hexagonal Ni3In, silver at the indium position (AgIn), 1 in 6 by vdW-DF-cx → DOS within ~0.4 eV of E_F 1.270 states/eV per atom, spin polarization near the Fermi level -27.31 %, highest spin moment of any atom 0.264 μB
NbWSe4 [Cm] by r2SCAN+D3(BJ) → DOS within ~0.4 eV of E_F 0.395 states/eV per atom
Ta4B3Sn [P6_3/mmc, #194], neutral vacant boron site (VB) (site 1 of 2), 48-atom cell by TASK → DOS within ~0.4 eV of E_F 0.277 states/eV per atom
Ti4Ru5Si [P4/mmm, #123] by BEEF-vdW → DOS within ~0.4 eV of E_F 0.282 states/eV per atom